DFT results

With DFT-r2SCAN, we obtain for C₁₂H₁₄Cl₂N₂Pd (#2) a r2SCAN gap without the coupling of 2.76 eV. Calculations on C₁₄H₉BrOS (#4) with r2SCAN+rVV10 yield a hole mass (along b) of 4.0 m_e and a hole mass (at 3° from c) of 26 m_e. Calculations on LiEu2H4 (I4/mmm) with DFT-r2SCAN yield a mean Bader charge (Li) of 0.86 e, a mean Bader charge (Eu) of 1.13 e and a mean Bader charge (H) of -0.78 e. Calculations on MgPt₈In₂ (#71) with DFT-r2SCAN yield a mean Bader charge (Mg) of 1.66 e, a mean Bader charge (Pt) of -0.46 e and a mean Bader charge (In) of 1.03 e. Calculations on FrNpSe₃ (#221) with r2SCAN+rVV10 yield a magnetisation of 0.14 T and a spin polarisation at Fermi level of 100 %. Calculations on SrAu₂GaAl (#129) with DFT-r2SCAN yield a mean Bader basin volume (Sr) of 18.8 Å³, a mean Bader basin volume (Au) of 30.4 Å³, a mean Bader basin volume (Ga) of 16.9 Å³ and a mean Bader basin volume (Al) of 10.1 Å³. With DFT-r2SCAN, we obtain for TiRh₃Zn₂ (#65) a field gradient Vzz (Ti) of 0.46 ×10²¹ V/m², a field gradient's asymmetry (Ti) of 0.37, a quadrupole coupling size (Ti) of 2.78 MHz and a highest NQR line (Ti) of 0.587 MHz. Calculations on Y₃RhAg₂In₃ (#189) with DFT-r2SCAN yield an electrons per atom (filled shells, Y 4d) of 2.0, a band centre from the Fermi level (filled shells, Y 4d) of -2.06 eV, an electrons per atom (filled shells, Rh 4d) of 8.4, a band centre from the Fermi level (filled shells, Rh 4d) of -2.09 eV, an electrons per atom (filled shells, Ag 4d) of 9.7 and a band centre from the Fermi level (filled shells, Ag 4d) of -5.40 eV. Calculations on La₅Ga₄ (#12) with DFT-r2SCAN yield a bulk modulus of 40 GPa. With DFT-r2SCAN, we obtain for La₃Ni₂Pd₂Si₄ (#71) a reflectance (450 nm) of 40 %, a reflectance (550 nm) of 41 %, a reflectance (633 nm) of 46 % and a reflectance (650 nm) of 48 %. Calculations on Rb2ZnTiS4 (Fddd) with r2SCAN+rVV10 yield an elastic constant (C44) of 5.9 GPa, an elastic constant (C55) of 5.6 GPa and an elastic constant (C66) of 13.8 GPa. With DFT-r2SCAN, we obtain for ZrIr₂Pd (#123) a field gradient Vzz (Zr) of -2.62 ×10²¹ V/m², a field gradient's asymmetry (Zr) of 0.00, a quadrupole coupling size (Zr) of 11.2 MHz, a highest NQR line (Zr) of 3.35 MHz, a field gradient Vzz (Pd) of -2.53 ×10²¹ V/m² and a field gradient's asymmetry (Pd) of 0.00.